compound & space group & case & theory & remark & result \\
\hline
V_Ga near the interface of pseudomorphic In0.5Ga0.5As on InP(001) & - & 5.2 Å into the In0.5Ga0.5As from interface 1, at a site bonded to 4 As & TASK & one site in one model; a metastable level in HSE06; a broken-symmetry spin state; the same calculation in HSE06 missed its lab check & Fermi level position above the In0.5Ga0.5As VBM where the stable charge state changes between -1 and -2 0.17 eV \\
interstitial O near the Al2O3/GaN(0001) interface & - & 5.1 Å into the amorphous Al2O3 from interface 2, the N face, (000-1), of GaN against Al2O3, bonded to 2 Al + 1 O at charge 0, bonded to 3 Al at charge -2 & hybrid DFT (HSE06) & one site in one model; a metastable level; the defect moves or rebonds away from this site; its depth differs with its charge; this method missed its lab check & E_t − E_v (-1/-2), a-Al2O3 1.86 eV; (-1/-2) charge transition level below the CBM of amorphous Al2O3 3.57 eV \\
MoO2Cl2 on an initially clean TiO2(001) surface, anatase polymorph & - & coverage 0.78 per nm², intact & RPBE-D3//r²SCAN+rVV10 & not checked against measurements; partly dissociated, with a bond stretched by over 18%; the real surface's reconstruction is left out; the surface is metastable, as it has a lower form; a bond of the surface opens & adsorption energy, negative when adsorption is favourable -2.67 eV \\
dimerized Si(100) (2×1) fully covered by NH2/H pairs, one per dimer, with the NH2 groups in line along one side of the row & - & C atom (in C2H6In; bonded to 3 H and In; one of 2 alike) of the adsorbed product of the step N-H* + InMe3 → N-InMe2* + CH4, coverage 0.85 per nm² & PBEsol ΔSCF on r²SCAN+rVV10 geometries & its lab check passed, but had no case like this; the product may have lower forms & C 1s BE (vs. E_vac of the adsorbate-free surface, one-point calibration to experiment) 288.04 eV \\
fluorinated monoclinic HfO2(-111), with 18.3 F per nm² & - & ligand transfer F* + SiBr4 → Br* + SiFBr3, which hands Br to a top Hf atom (originally bonded to 5 F and 3 O), 1.31 nm² cell & RPBE//r²SCAN+rVV10 & not checked against measurements; the starting site has a lower form; the surface is metastable, as it has a lower form & E_ads of the reactant prior to reaction (more negative = stronger binding) 0.37 eV; reaction energy with products still adsorbed, relative to the separated reactants 1.86 eV; reaction energy ΔE = E(separated products) − E(separated reactants), lowest-energy surface structure found 0.19 eV \\
bare Al(111) & - & ordered monolayer of the phosphonic acid C11H23O3P (R-PO(OH)2 → RPO3H* + ½ H2, R = undec-10-enyl), 4.15 molecules per nm², 2 per cell & optB88-vdW on rev-vdW-DF2 geometries & not checked against measurements; a thicker slab binds a little more weakly & ΔE_rxn per molecule (vs uncoated surface + gas, negative if favourable) -3.82 eV \\
a bilayer of GaSe-type Ga2SSe (S-Ga-Ga-Se from the bottom) on ZrS2 in AbC AccA stacking & - & sites lettered from the bottom, anions in capitals, strained to a common lattice & optB86b-vdW & not checked against measurements & E_VBM − E_vac (top side) -5.958 eV; conduction-band minimum (CBM) measured from the upper-surface vacuum level -5.161 eV \\
Ge4Se3S & P-1 & Gd on Ge's site, an ordered alloy, on the 2i site with 1 S + 2 Se neighbours at a mean 2.53 Å & DD-RSH-CAM & - & d_NN(Gd–S) at q = +1 2.79 angstrom; magnitude of the Gd displacement from its lattice site for defect charge +1 0.51 angstrom \\
Si-H cleavage reaction between the F⁻ anion and silicon in aqueous media (cluster model: Si(SiH3)3-H) & - & 4 further explicit waters, etchant at 1 mol/L, an alternative to the lowest path found, direct path with no adduct & PBE0-D3(BJ)/SMD//B3LYP-D4 & this method missed its lab check & activation free energy at 25 °C (largest rise from the reactants or any earlier minimum) 132.8 kJ mol⁻¹ \\
CoCp2 adsorbed on hydroxylated wurtzite ZnO(0001), with 5.6 bridging OH per nm² & - & coverage 0.92 per nm², reacted: split into CoC5H5 (on O) and C5H5 (on Zn), 5 Co-C bonds opened & RPBE-D3//r²SCAN+rVV10 & not checked against measurements; the slab has an unscreened polarization field; other products may be lower & reactive adsorption energy E_ads vs. gas-phase adsorbate (more negative = stronger binding) -1.81 eV \\
amorphous oxide of Ga and Zn in the atomic ratio 5:1 & - & Ga atom (bonded to 4 O at 1.83 to 1.88 Å), defect-free, quenched sample 4 & HSE06 on r²SCAN geometries & such values missed their lab check; a learned potential made the glass & nuclear quadrupole coupling constant C_Q of ⁷¹Ga -15.0 MHz \\
zero-bias junction of w-AlN(0001) with Ti-terminated TiN(111) on both sides & - & 8 cation planes thick, rock-salt TiN strained to fit the film, abrupt single-domain model, with 2/3 N added for each outermost cation at its top interface & RPBE on r²SCAN+rVV10 geometries & not checked against measurements; an electrode reconstructed; such voltages were far off in lab checks, mostly with the wrong sign & V_bi at D = 0 (top electron barrier minus bottom) 0.66 V \\